ZrMo₃S₄Se₂Te₂ (#1)
functional: LDA
remark: doubtful: it includes the strain energy of another functional's geometry
energy of mixing from Mo2S2SeTe and Zr2S2SeTe in the Cm structure: 47.90 meV/atom